Simulation summary

Calculations on NaBiHf2O6 (space group Fm-3m) with r2SCAN meta-GGA (remark: doubtful) yield a hole mass (harmonic mean over directions) of 1.660 m_e.
Calculations on AgCl (space group F-43m) with rSCAN yield an elastic constant C11 of 35.73 GPa, an elastic constant C12 of 35.46 GPa and an elastic constant C44 of 1.53 GPa.
With DFT (PBE), we obtain for VW4Si10 (space group I4/mmm) (at 2 GPa) a density of states within about 0.4 eV of the Fermi level of 0.211 states/eV per atom.
Calculations on AuCu2Co (space group F-43m) with rVV10 yield a calculated band gap of 0.0 eV.
With DFT (PBEsol), we obtain for ScAu2 (space group P6/mmm) (at 3 GPa) a volume of 18 Å³/atom.
With DFT (PBE), we obtain for IGZO (space group R3m) (under uniaxial strain of +3% in the [0001] direction, other dimensions fixed) a hole mass (harmonic mean over directions) of 1.042 m_e.
With LAK, we obtain for PtNiCu2 (space group R-3m) a calculated band gap of 0.0 eV.
With PET-MAD-S 1.6 (machine-learned potential), we obtain for CsKY2Cd2N4 (space group I-42m) (+0.8% equibiaxial strain in (001)) an energy relative to the unstrained cell of 1.280 meV/atom and a mean in-plane stress, positive in tension of 1.078 GPa.
With r²SCAN+D3(BJ), we obtain for trigonal tellurium (uniaxially strained by -0.75% along [11-20]) an energy relative to the unstrained cell of 0.145 meV/atom and a uniaxial stress, positive in tension of -0.155 GPa.
Calculations on MgCuO2 (space group P4/nmm) with DFT (PBE) (remark: doubtful) yield a density of states within about 0.2 eV of the Fermi level of 0.320 states/eV per atom.
With PET-OMat-S (machine-learned potential), we obtain for Li4PCl (space group R-3m) (-3% equibiaxial strain in (0001)) a volume of 17 Å³/atom.
With rigid-ion Morse (force field), we obtain for MgZnO2 (space group Cm) (+2% equibiaxial strain in (100)) a volume of 12 Å³/atom.
Calculations on NaTlSb2Se4 (space group C2/m) (uniaxially strained by -1% along [001]) with DFT (PBEsol) yield a lowest optical phonon at the zone centre (negative if imaginary) of 47.59 cm⁻¹.
Calculations on Nb2SiC (space group P4/mmm) (-1% equibiaxial strain in (001)) with MACE-MPA-0 (machine-learned potential) yield a volume of 14 Å³/atom.
With PBE+D3, we obtain for LaIn3 (space group Pm-3m) a density of states within about 0.2 eV of the Fermi level of 0.510 states/eV per atom, a shear modulus (Hill average) of 30.33 GPa, a Young's modulus (Hill average) of 76.50 GPa, an elastic constant C11 of 91.86 GPa, an elastic constant C12 of 34.16 GPa and an elastic constant C44 of 31.36 GPa.
Calculations on In4Ga2As3Sb3 (space group Amm2) (+6.75% [100]/[010] shear strain) with DFT (PBEsol) yield a mean distance to the nearest neighbour of 2.740 Å, a shortest distance from Ga to its first shell of neighbours of 2.598 Å and a longest distance from Ga to its first shell of neighbours of 2.934 Å.
With DFT (PBEsol), we obtain for Sr2FeCoO6 (space group P4/mmm) a volume of 11 Å³/atom.
With PET-OMat-S (machine-learned potential), we obtain for MgZn3S4 (space group Pm) (uniaxially strained by +2.4% along [010]) a volume of 21 Å³/atom.
With MACE-MPA-0 (machine-learned potential), we obtain for Pt2RhCu9 (space group P4/mmm) a formation energy of -0.1 eV/atom.
With PBEsol+U, we obtain for GdOs2Si2 (space group I4/mmm) a density of states within about 0.2 eV of the Fermi level of 0.557 states/eV per atom, a spin polarisation near the Fermi level of -8.37 % and a largest spin moment on one atom of 7.064 μB.
Calculations on VNbN2 (space group P3m1) (at 10 GPa) with DFT (PBEsol) yield a volume of 11 Å³/atom.
Calculations on AsMn2SbO6 (space group R3m) ((0001) in-plane biaxial strain of +3%, no out-of-plane cell relaxation) with DFT (PBE) yield a density of states within about 0.2 eV of the Fermi level of 0.164 states/eV per atom, a spin polarisation near the Fermi level of 100 %, a largest spin moment on one atom of 3.779 μB and a mean in-plane stress, positive in tension of 7.056 GPa.
Calculations on Ga7AlP3As5 (space group Cm) (-1.5% uniaxial strain along [001]) with HSE06@PBE yield a calculated band gap of 1.5 eV.
With DFT (PBEsol), we obtain for In3GaTe4 (space group Cmmm) a bulk modulus of 49 GPa.